Computed values

amorphous Al2O3 with 7.2 OH per nm², reaction butanal → butanal* (bound by its C and its O, with one of the surface's OH pulled off it and onto the C in the product's settled form), 1.11 nm² cell, gas at 10 Pa by transition-state theory on HSE06-D3(BJ)//r²SCAN+rVV10 (remark: r2SCAN+rVV10 missed its lab check on sticking probabilities; one patch of a glass that a learned potential made; the slab has a lower form) → log10 of the reverse rate constant in s⁻¹ (250 °C) 0.9
TiN (100), bare, reaction [C6H6N]* + GaCl3 → Cl* + [C6H6N]GaCl2 at a full inhibitor layer of aniline (bound by aniline → C6H6N* + ½ H2; 4.5 per nm²), 1.78 nm² surface unit cell, gas-phase pressure of 10 Pa by transition-state theory on r²SCAN+rVV10 (remark: not checked against measurements; an unconfirmed saddle; with estimated vibrations) → log10 of the reverse rate constant in s⁻¹ (250 °C) 7.4, log10 of the reaction probability per collision (250 °C) -10.7
amorphous MoO3 with 4.1 × 10¹⁴ OH/cm² (model of Mo native oxide), reaction [C2H5O]* + HfCl4 → Cl* + [C2H5O]HfCl3 at a full inhibitor layer of ethanol (bound by EtOH + OH* → C2H5O* + H2O; 3.4 per nm²), 1.46 nm² surface unit cell, gas-phase pressure of 10 Pa by transition-state theory on ωB97M-V//r²SCAN+rVV10 (remark: not checked against measurements; from a constrained structure, not a true saddle; one patch of a glass that a learned potential made; with estimated vibrations) → log10 of the reverse rate constant in s⁻¹ (250 °C) 9.4, log10 of the reaction probability per collision (250 °C) -0.1
bare copper(100), reaction Ru(EtCp)2 → C14H17Ru* + H* (by C-H scission; Ru(EtCp)2 = bis(ethylcyclopentadienyl)ruthenium), 1.01 nm² surface unit cell, gas-phase pressure of 10 Pa by transition-state theory on rev-vdW-DF2//r²SCAN+rVV10 (remark: this method missed its lab check on sticking probabilities) → log10 of the reverse rate constant in s⁻¹ (250 °C) 4.6, log10 of the reaction probability per collision (250 °C) -6.3
hydroxylated rutile SnO2(110), with 4.7 terminal OH and 4.7 bridging OH per nm², reaction O-H* + RuCp2 → O-Ru(C5H5)* + CpH (RuCp2 = bis(cyclopentadienyl)ruthenium), 1.29 nm² cell, gas at 10 Pa by transition-state theory on optB88-vdW//r²SCAN+rVV10 (remark: r2SCAN+rVV10 missed its lab check on sticking probabilities; other bonds change too; sensitive to the slab's thickness) → log10 of the reverse rate constant in s⁻¹ (250 °C) 9.0, log10 of the reaction probability per collision (250 °C) -14.4
amorphous HfO2 with 6.7 OH per nm², reaction Hf(NMe2)4 → HfC8H24N4(H)* (in which the surface's O-H bond parts, with what it took from the surface in brackets; Hf(NMe2)4 = tetrakis(dimethylamido)hafnium) at a full inhibitor layer of p-toluidine (bound by toluidine + OH* → C7H8N* + H2O; 4.2 per nm²), 1.19 nm² cell, gas at 10 Pa by transition-state theory on HSE06-D3(BJ)//r²SCAN+rVV10 (remark: not checked against measurements; a higher saddle may lie on the way; a product has no bond to the surface, and might desorb; one patch of a glass that a learned potential made; other bonds change too; with estimated vibrations) → log10 of the reverse rate constant in s⁻¹ (250 °C) -2.0
bare ruthenium(0001), reaction C7H18NSi* + H2 → SiMe3(NEt2) + H* at a full inhibitor layer of (diethylamino)trimethylsilane (bound by SiMe3(NEt2) → SiC7H18N* + ½ H2; 1.9 per nm²), 1.57 nm² surface unit cell, gas-phase pressure of 10 Pa by transition-state theory on optB88-vdW//r²SCAN+rVV10 (remark: r2SCAN+rVV10 missed its lab check on layers' densities and losses; the saddle covers only part of the step) → log10 of the reverse rate constant in s⁻¹ (250 °C) 7.6, log10 of the reaction probability per collision (250 °C) -3.0
bare cubic TaN(100), distorted, reaction MoCl5 → MoCl4* + Cl* at a full inhibitor layer of pyridine (bound by pyridine → C5H4N* + ½ H2; 5.2 per nm²), less one molecule per cell,, 1.54 nm² cell, gas at 10 Pa by transition-state theory on optB88-vdW//r²SCAN+rVV10 (remark: not checked against measurements; each molecule is taken to wait as the bound ion; from a constrained structure, not a true saddle; the ideal slab's distortion is peculiar to this cell; the top may be a constrained point on the way into the layer; with estimated vibrations) → log10 of the reverse rate constant in s⁻¹ (400 °C) 10.8
(2×1) oxygen-covered W(110) surface (½ ML in threefold sites), reaction [C4H9S]* + MoCl5 → Cl* + [C4H9S]MoCl4* at a full inhibitor layer of butanethiol (bound by BuSH → C4H9S* + ½ H2; 5.3 per nm²), less one molecule per cell,, 1.70 nm² surface unit cell, gas-phase pressure of 10 Pa by transition-state theory on rev-vdW-DF2//r²SCAN+rVV10 (remark: not checked against measurements; each molecule is taken to wait as the bound ion; from a constrained structure, not a true saddle; the reference layer relaxed to a lower form; the top may be a constrained point on the way into the layer; with estimated vibrations) → log10 of the reverse rate constant in s⁻¹ (400 °C) 10.8
Si(100)-(2×1), with one NH2 and one H on each dimer, and every NH2 on the same side of the row, reaction N-H* + MoOCl4 → N-MoOCl3* + HCl, 1.18 nm² cell, gas at 10 Pa by transition-state theory on optB88-vdW//r²SCAN+rVV10 (remark: r2SCAN+rVV10 missed its lab check on sticking probabilities; the adsorbed by-product has given its proton to another atom; the path was followed in a higher electronic state) → log10 of the reverse rate constant in s⁻¹ (250 °C) 5.3
clean CoSi2(111) terminated by a Si-Co-Si trilayer, reaction Hf(NMe2)4 → C8H23HfN4* + H* (by C-H scission; Hf(NMe2)4 = tetrakis(dimethylamido)hafnium), 1.10 nm² surface unit cell, gas-phase pressure of 10 Pa by transition-state theory on optB88-vdW//r²SCAN+rVV10 (remark: r2SCAN+rVV10 missed its lab check on sticking probabilities) → log10 of the reverse rate constant in s⁻¹ (250 °C) 9.2
wurtzite CoO(0001) with 5.7 bridging OH per nm² (a model of cobalt's native oxide), reaction [C4H9O3P]H* + HfCl4 → [C4H9O3P]HfCl3* + HCl at a full inhibitor layer of butylphosphonic acid (bound by BuPO3H2 → PC4H10O3* + H*; 2.8 per nm²), 1.40 nm² cell, gas at 10 Pa by transition-state theory on optB88-vdW//r²SCAN+rVV10 (remark: not checked against measurements; a chelated product may be lower; from a constrained structure, not a true saddle; the rate leaves out the wait in a deeper state, so may be far too fast; the top is only an upper limit; the top may be a constrained point on the way into the layer; this method nearly closes the oxide's gap; with estimated vibrations) → log10 of the reverse rate constant in s⁻¹ (250 °C) 3.6
hydroxylated monoclinic ZrO2(-111), with 4.5 bridging OH per nm², reaction [C4H10O3P]H* + Hf(NMe2)4 → [C4H10O3P]Hf(NMe2)3* + HNMe2 (Hf(NMe2)4 = tetrakis(dimethylamido)hafnium) at a full inhibitor layer of butylphosphonic acid (bound by BuPO3H2 + OH* → PC4H10O3* + H2O; 4.5 per nm²), less one molecule per cell,, 1.33 nm² cell, gas at 10 Pa by transition-state theory on r²SCAN+rVV10 (remark: not checked against measurements; a chelated product may be lower; the reference layer relaxed to a lower form; the top may be a constrained point on the way into the layer; with estimated vibrations) → log10 of the reverse rate constant in s⁻¹ (250 °C) 0.7
bare tantalum(110), reaction Ru(EtCp)2 → C14H17Ru* + H* (by C-H scission; Ru(EtCp)2 = bis(ethylcyclopentadienyl)ruthenium), 1.23 nm² surface unit cell, gas-phase pressure of 10 Pa by transition-state theory on optB88-vdW//r²SCAN+rVV10 (remark: r2SCAN+rVV10 missed its lab check on sticking probabilities; with estimated vibrations) → log10 of the reverse rate constant in s⁻¹ (250 °C) 3.2, log10 of the reaction probability per collision (250 °C) 0.0
amorphous WO3 with 4.1 OH per nm² (a model of tungsten's native oxide), reaction C5H13O3Si* + H2 → C5H14O3Si + H* at a full inhibitor layer of trimethoxy(propyl)silane (bound by Si(nPr)(OMe)3 + H* → SiC5H13O2* + CH4O; 2.0 per nm²), 1.46 nm² cell, gas at 10 Pa by transition-state theory on r²SCAN+rVV10 (remark: this method missed its lab check on layers' densities and losses; one patch of a glass that a learned potential made; the reference surface relaxed to a lower form) → log10 of the reverse rate constant in s⁻¹ (250 °C) 7.9, log10 of the reaction probability per collision (250 °C) -22.8
Cu2O(100) with 5.6 bridging OH/nm² (model of native copper oxide), reaction O-H* + MoO2(acac)2 → O-MoO2(acac)* + Hacac (MoO2(acac)2 = bis(acetylacetonato)dioxomolybdenum), 1.43 nm² surface unit cell, gas-phase pressure of 10 Pa by transition-state theory on r²SCAN+rVV10 (remark: this method missed its lab check on sticking probabilities; a lower path may exist; a structure isn't fully relaxed; crowded by its periodic images; the saddle covers only part of the step) → log10 of the reverse rate constant in s⁻¹ (250 °C) 9.0
bare Mo(110), reaction [C6H12BO2]* + MoCl5 → Cl* + [C6H12BO2]MoCl4* at a full inhibitor layer of pinacolborane (bound by HBpin → BC6H12O2* + ½ H2; 2.6 per nm²), 1.54 nm² cell, gas at 10 Pa by transition-state theory on rev-vdW-DF2//r²SCAN+rVV10 (remark: not checked against measurements; each molecule is taken to wait as the bound ion; from a constrained structure, not a true saddle; its electronic state is in doubt; the top is only an upper limit; the top may be a constrained point on the way into the layer; with estimated vibrations) → log10 of the reverse rate constant in s⁻¹ (400 °C) -2.8
bare TiSi2(001) in the C54 phase, reaction C5H4N* + H2O → pyridine + OH* at a full inhibitor layer of pyridine (bound by pyridine → C5H4N* + H*; 3.8 per nm²), 1.57 nm² surface unit cell, gas-phase pressure of 10 Pa by transition-state theory on optB88-vdW//r²SCAN+rVV10 (remark: r2SCAN+rVV10 missed its lab check on layers' densities and losses; other bonds change too; the slab has a lower form) → log10 of the reverse rate constant in s⁻¹ (250 °C) -6.0, Arrhenius activation energy of desorption of the gaseous product (250 °C) 1.49 eV, log10 of the rate constant of desorption of the gaseous product in s⁻¹ (250 °C) 2.7
bare cobalt(0001), reaction MoCl5 → MoCl5* (between the inhibitors) at a full inhibitor layer of butanal (bound by butanal → C4H7O* + ½ H2; 6.1 per nm²), less one molecule per cell,, 1.47 nm² surface unit cell, gas-phase pressure of 10 Pa by transition-state theory on optB88-vdW//r²SCAN+rVV10 (remark: not checked against measurements; from a constrained structure, not a true saddle; the inhibitors move aside, over an unknown barrier; the reference layer relaxed to a lower form; the top may be a constrained point on the way into the layer; with estimated vibrations) → log10 of the reverse rate constant in s⁻¹ (400 °C) 9.8
amorphous SiO2 surface bearing 4.1 OH groups per nm², reaction O-H* + Mn(iPr-amd)2 → O-Mn(iPr-amd)* + HiPr-amd (Mn(iPr-amd)2 = bis(N,N'-diisopropylacetamidinato)manganese) at a full inhibitor layer of (dimethylamino)trimethylsilane (bound by SiMe3(NMe2) + H* → SiC3H9* + C2H7N; 2.8 per nm²), less one molecule per cell,, 1.45 nm² surface unit cell, gas-phase pressure of 10 Pa by transition-state theory on optB88-vdW//r²SCAN+rVV10 (remark: not checked against measurements; one patch of a glass that a learned potential made; the slab has a lower form; with estimated vibrations) → log10 of the reverse rate constant in s⁻¹ (250 °C) 4.6, log10 of the rate constant of desorption of the gaseous product in s⁻¹ (250 °C) 11.3, log10 of the reaction probability per collision (250 °C) -3.7
amorphous InGaZnO4 surface bearing 6.9 OH groups per nm², reaction MoF6 → MoF5* + F* (with one of the surface's O pulled off it and onto the Mo), 1.16 nm² surface unit cell, gas-phase pressure of 10 Pa by transition-state theory on ωB97M-V//r²SCAN+rVV10 (remark: r2SCAN+rVV10 missed its lab check on sticking probabilities; a lower, reacted state exists; an approximate top, which may be no true saddle; one patch of a glass that a learned potential made; other bonds change too; the saddle covers only part of the step; the saddle may be that of another motion; the slab has a lower form; with estimated vibrations) → log10 of the reverse rate constant in s⁻¹ (250 °C) 10.8